Calculations on an added Ru atom in a-MgAl2O4 (charge: +1, configurational average over supercells) with HSE06 on r2SCAN geometries (remark: not checked against measurements; a learned potential made the glass; a lower path may be missing) yield an activation barrier for moving 10 Å from the ground-state site of 2.21 eV.